At the r2SCAN+rVV10 with HSE06 band edges level, tetragonal Sr4P2O(001) with a cubic NbC(100) overlayer (remark: this method failed a lab check: a barrier's change between two metals on one substrate) shows an n-type Schottky barrier height of 0.772 eV and a p-type Schottky barrier height of 1.13 eV.
At the r2SCAN+rVV10 with HSE06 band edges level, cubic CaO(100) with an orthorhombic TiGe2(111) overlayer (remark: this method failed a lab check: a barrier's change between two metals on one substrate) shows an n-type Schottky barrier height of 2.80 eV and a p-type Schottky barrier height of 2.51 eV.